HSE06 predicts that orthorhombic NaCsSi<sub>2</sub>O<sub>5</sub> (Pna2<sub>1</sub>) has a calculated direct band gap of 6.34 eV and a calculated band-gap energy (incl. SOC) of 6.34 eV.

r²SCAN gives a (001) slab of monoclinic NbSn<sub>11</sub>Ba<sub>4</sub>O<sub>16</sub> (Pm) (remark: may be polar) a γ<sub>surf</sub> of 0.4 J/m².

r²SCAN gives a (010) slab of orthorhombic dicalcium ruthenate (Ca<sub>2</sub>RuO<sub>4</sub>) (Pbca) a γ<sub>surf</sub> of 1.2 J/m².

HSE06 gives Sr3Ir2O9 (R-3c) a magnetization M of 0.0 μB per atom.